r²SCAN run on LuTaO₄ [I4₁/amd, no. 141] finished: ΔH_f = -3.4 eV/atom
r2SCAN+U run on Ni₂F₇ [Imma, no. 74] finished: ΔH_f = -1.6 eV/atom
r²SCAN run on UCoH [Cmcm, no. 63] finished: ΔH_f = -0.1 eV/atom
PBE run on TaOs [P4/nmm, no. 129] finished: ΔH_f = -0.2 eV/atom
PBE run on CoP₃ [Im3̄, no. 204] finished: ΔH_f = -0.5 eV/atom; vs observed: formation enthalpy -65 kcal/mol (298 K)
r2SCAN+rVV10 run on Cd₄MnSe₅ [I4̄, no. 82] finished: ΔH_f = -0.8 eV/atom
PBE run on MnCo₂Ge₂ [I4/mmm, no. 139] finished: ΔH_f = 0.1 eV/atom
PBEsol run on Li4BaTe3 [P4/mmm] finished: ΔH_f = -1.2 eV/atom